Simulation summary

DFT (LDA) predicts that NaH (Fm-3m) (-1% biaxial strain in the (001) plane) has a total energy per atom referenced to zero strain of 0.560 meV atom⁻¹ and a mean in-plane stress σ_∥ (positive = tensile) of -0.652 GPa.
HSE06@PBE predicts that NbTaLi2O6 (R3) (under biaxial strain of +0.5% in the (11-20) plane) has a theoretical band-gap energy of 5.41 eV.
DFT-r2SCAN predicts that Pd6GeSi2 (P-6) (remark: doubtful: the k-mesh, or the interpolation on it, may be too coarse) has a D(E) averaged from about 0.2 eV below to about 0.2 eV above E_F of 0.204 states/eV per atom.
MS2 predicts that Al2CoRu (I4/mmm) has an average volume per atom of 12.3 Å3/atom.
SevenNet-l3i5 (machine-learned potential) gives AlMoWTi (F-43m) a Hill-averaged shear modulus G_H of 43.11 GPa, a modulus of elasticity (Hill average) of 120.1 GPa, a second-order elastic constant C11 of 218.9 GPa, a second-order elastic constant C12 of 172.4 GPa, a second-order elastic constant C44 of 65.12 GPa and a ν_H of 0.393.
DFT-PBE predicts that ordered Ge0.5Si0.5O2 (P2_1) ([100] axis strained uniaxially by +1%) has an a of 5.130 Å, a lattice constant b of 5.115 Å, a cell length c of 7.137 Å, a density of 2.921 g/cm3, an average nearest-neighbor distance of 1.673 Å and a minimum distance from O to its nearest neighbors of 1.624 Å.
DFT-PBE predicts that Sn2CuAu (P-3m1) ([1-100] axis strained uniaxially by +0.75%) has a total energy per atom referenced to zero strain of 0.046 meV atom⁻¹ and a uniaxial stress σ (positive in tension) of 0.248 GPa.
DFT-PBE predicts that SnGe3Si8 (P3m1) has an a of 3.979 Å, a cell length c of 19.55 Å, a density of 3.478 g/cm3, an average nearest-neighbor distance of 2.411 Å, a minimum distance from Sn to its nearest neighbors of 2.519 Å and a longest Sn–neighbour distance in the first coordination sphere of 2.611 Å.
DFT-PBEsol gives Cd2FeDy4Li (R-3m) a density of 8.280 g/cm3, an average nearest-neighbor distance of 2.980 Å, an a of 5.131 Å, a cell length c of 24.74 Å and a mean distance between the iron site and the 8 closest atoms of 3.011 Å.
HSE06@PBE predicts that Cs2FCl (R-3m) (under biaxial strain of +1.2% in the (0001) plane) has a theoretical smallest direct gap of 6.370 eV.
DFT-PBE predicts that ZrHf2O6 (Immm) has an average volume per atom of 11.1 Å3/atom.
GFN1-xTB (tight binding) gives silicon carbide (P3m1) (remark: doubtful: it relaxed to a cell whose proportions differ from the given one's by over 8%) a D(E) averaged from about 0.2 eV below to about 0.2 eV above E_F of 0.204 states/eV per atom.